At the r2SCAN+rVV10 level, one Cr atom on free-standing pristine monolayer 1H-WSe2, at 6% biaxial tension (where it lands) (remark: the spin state depends on the k-mesh) shows a site-projected moment of Cr (Hirshfeld scheme) of 4.36 μ_B and a total magnetization of 4 μ_B.